Simulation summary

compound, space group, theory, formation energy [eV/atom]
Ga2AlB2P5, No. 8, MS-PBEl, -0.32